Computed values

Q: What does MN12-SX give for Cs2PtF4Cl2 (I4/mmm) (-2% uniaxial strain along [001])?
A: The theoretical minimum direct band gap is 3.782 eV.

Task: estimate the HSE06 hybrid DFT result for the manganese tin fluoride MnSnF₆ (#225) (remark: not the ground state).
Answer: formation energy from the elements -2.75 eV atom⁻¹

Q: What does r2SCAN meta-GGA give for the cesium barium tin telluride Cs₂BaSn₂Te₄ (#12)?
A: The formation energy from the elements is -1.08 eV atom⁻¹.

Task: estimate the HSE06 hybrid DFT result for XA-type Fe₂CoSi (+1.5% biaxial (001) strain at constant perpendicular cell length) (remark: doubtful: the run may have ended in a false, metastable or unconverged electronic or spin state; without LO-TO splitting).
Answer: highest-frequency Γ mode without LO–TO splitting 328 1/cm